Calculated properties

Calculations on IrLa2O2P2Rh (space group P-4m2) with r2SCAN+D3(BJ) yield an electronic DOS in a window of about ±0.4 eV centered on the Fermi energy of 0.418 states/eV per atom.